Simulation summary

| Formula | Symmetry | System | Theory | Remark | Result |
|---|---|---|---|---|---|
| GaN | - | calcium substituting for gallium next to tin substituting for gallium, charge +1, spin 1/2, about C1 symmetry, nucleus: Ga with 4 N at 1.92 to 1.99 Å, 1.99 Å from the atom with the most spin | HSE06 hybrid DFT | the isotropic part lacks core polarization | gallium-69 hyperfine parameter along the principal axis of weakest coupling -75.9 MHz; intermediate-magnitude principal value of the ⁶⁹Ga hyperfine tensor -79.4 MHz; largest-magnitude principal value of the ⁶⁹Ga hyperfine tensor -83.9 MHz |
| SiH2(NHtBu)2 adsorbed on a free monolayer of WS2 | - | adsorbed without dissociation, 0.72/nm² | ωB97M-V//r2SCAN+rVV10 | not checked against measurements | adsorption energy, negative when adsorption is favourable -0.81 eV |
| a shorted capacitor of wurtzite AlN (0001) between Al(111) electrodes | - | 8 cation planes thick, fcc Al strained to fit the film, abrupt single-domain model, polarized from bottom to top, with one N vacancy in the layer of cation plane 5 from the bottom, one per 58 Å², neutral cell, planes counted from the interface that the polarization points away from | r2SCAN+rVV10 | not checked against measurements; an electrode reconstructed | Fermi-level density of states of cation layer 7 0.0044 per eV per cation; Fermi-level density of states of cation layer 8 0.036 per eV per cation |
| free-standing (-111) slab of monoclinic (P21/c) ZrO2 with 6 cation layers | - | clean film with 2 Sm on the Zr sublattice and 1 O vacancy per cell (A = 44 Å²), Sm in the second-outermost cation layer | LDA on r2SCAN+rVV10 geometries | not checked against measurements; includes a move of the O vacancy to the surface | Sm doping energy relative to bixbyite Sm2O3 as reactant and monoclinic ZrO2 as product 0.011 eV per Sm; change in E_vac(dopant side) − E_vac(far side) due to doping -0.26 eV |
| Zn4SeS3 | #215 | ruthenium interstitial, chemically ordered alloy | HSE06 hybrid DFT | a lower state may be missing; this method missed its lab check on levels | zero-phonon line for electron capture in charge state +2 1.77 eV; structural relaxation energy after a defect of charge +2 captures an electron 0.52 eV; ⟨ħω⟩ (e⁻ capture, initial q = +2) 23 meV; lower bound on the Huang–Rhys factor S for electron capture in charge state +2 23.0; classical NMP barrier (e⁻ capture, initial charge state +2) 0.75 eV; emission peak energy for radiative electron capture in charge state +2 1.25 eV |
| pristine (10-10) facet of β-phase Si3N4 | - | surface Si atom (bonded to 3 N, and to Cl of the adsorbate; 0.3 Å above the adsorbate-free surface's top heavy atom) beside intact adsorbed SiMe3Cl, adsorbed at a surface density of 0.76 × 10¹⁴ per cm² | r2SCAN ΔSCF on r2SCAN+rVV10 geometries | its lab check passed, but had no case like this; at best metastable, as a reacted form is lower | Si 2p3/2 core-level binding energy (CLBE, from the surface's pre-adsorption vacuum level, aligned to one measured peak) 108.23 eV; Si 2p3/2 chemical shift referenced to the substrate's own Si 2p3/2 line 0.84 eV; initial-state component of the Si 2p3/2 binding energy shift with respect to the substrate line 0.83 eV; relaxation contribution to the Si 2p3/2 chemical shift with respect to the substrate peak 0.01 eV |
| aluminum cluster (n = 3) on a bare TaC(100) substrate | - | putative global minimum, unreacted with the surface | r2SCAN+rVV10 | this method missed its lab check | island binding energy per atom with respect to well-separated adatoms (> 0 if bound) 0.27 eV; binding energy of one atom to the rest of the adsorbed cluster, relative to an isolated adatom (positive if bound) 0.27 eV; excess energy per atom relative to the bulk metal 0.12 eV; E_bind per atom, free-atom reference (positive = stable) 3.62 eV |
| added Ir atom in a-LaAlO3 | - | net charge -1, Fermi energy at midgap, cell average over ground-state sites | r2SCAN+rVV10 on r2SCAN geometries | not checked against measurements; a learned potential made the glass | solution energy referenced to bulk Ir 3.61 eV; solution energy relative to a free Ir atom -3.97 eV |
| subsurface interstitial H under the Si-terminated TaSi2(10-12) surface | - | the most weakly bound atom of an adsorbed layer of 9.8 H atoms/nm² (10 per cell), with the others left on the surface, most stable site 2.15 to 4.3 Å deep | RPBE on rescaled rev-vdW-DF2 geometries | the same calculation in rev-vdW-DF2 missed its lab check on pure metals; reference state: metastable, as a structure with another adatom moved lies lower | relative energy vs. surface H 0.86 eV |
| amorphous Ta2O5 with 4.7 OH per nm² | - | C atom (in C9H21O3Ti; bonded to H, O and 2 C; one of 3 alike) of the adsorbed product of the step O-H* + Ti(OiPr)4 → O-Ti(OiPr)3* + iPrOH, coverage 0.79 per nm² | PBEsol ΔSCF on r2SCAN+rVV10 geometries | its lab check passed, but had no case like this; one small patch, and a learned potential made the glass; the surface is metastable, as it has a lower form; the product may have lower forms | C 1s core-level binding energy (CLBE, from the surface's pre-adsorption vacuum level, aligned to one measured peak) 291.02 eV |
| hydroxylated monoclinic ZrO2(-111), with 2.3 terminal OH, 2.3 bridging OH and 2.3 H2O per nm² | - | reaction O-H* + Si2Cl6 → O-Si(SiCl3)Cl2* + HCl (first ligand exchange; SiCl3 = trichlorosilyl), 1.33 nm² supercell | RPBE//r2SCAN+rVV10 | not checked against measurements; other bonds change too | energy of the separated products relative to the separated reactants 0.20 eV; reaction energy from isolated reactants to adsorbed products (before desorption) 0.25 eV; volatile by-product desorption energy -0.06 eV |
| monoclinic HfO2 | #14 | barium substituting for hafnium, charge -1, spin 1/2, about C1 symmetry, nucleus: Hf with 7 O at 2.02 to 2.32 Å, 2.12 Å from the atom with the most spin | DD-PBE0 on HSE06 geometries | this charge is never the stable one; the isotropic part lacks core polarization | A_iso(¹⁷⁷Hf) -5.32 MHz; ¹⁷⁷Hf anisotropic hyperfine parameter b (A∥ = a + 2b) 1.58 MHz |
| Cu | #225 | (100) cleavage with Mo replacing Cu atoms at the fracture plane, Mo coverage 3.92 atoms nm⁻² or 1 per 4 primitive 1×1 cells, no net cell charge, cleavage through a 1.79 Å interlayer gap | r2SCAN meta-GGA | - | normal traction T_n at rigid opening δ = 2.2 Å 5.27 GPa |
| 4H-SiC | - | vanadium substituting for silicon next to a silicon vacancy defect, hk configuration on the Si sublattice, M = 0 μB (q = +1) and 1 μB (q = 0), metastable geometry in the +1 charge state | DD-r2SCAN | the same atoms are lower as another defect; the spin is unsure; may be a broken-symmetry spin state | charge-state transition level (+1/0) referenced to the VBM 0.31 eV; charge-state transition level (+1/0) under the CBM 3.19 eV |
| single adatom of In at a step of type A (square microfacet) on Au(111) | - | - | RPBE | - | step-foot site energy referenced to the terrace -0.338 eV |
| zircon (ZrSiO4) | - | sodium substituting for zirconium | r2SCAN with HSE06 band edges | the host's gap may be too narrow; the carriers probably lie mostly on the host's atoms | charge-state transition level (+1/-1) referenced to the VBM 0.91 eV; charge-state transition level (+1/-1) under the CBM 5.54 eV |